Simulation summary

- Hf₂SrBaO₆ in P4/mmm, No. 123, ε_biax = -1.6% in the (110) plane: PET-OMat-S+D3(BJ) (machine-learned potential) volume 13.9 Å³/atom
- GeSSe in P1: PBE+D3(BJ) (remark: doubtful: it includes the strain energy of another functional's geometry) energy of formation -0.32 eV/atom
- TaSi$_4$C$_5$ in P3m1: PBEsol volume 11.1 Å³/atom
- Nb$_3$Se$_2$Te$_4$ in P3m1: PBE+D3(BJ) density of states within about 0.2 eV of the Fermi level 0.681 states/eV per atom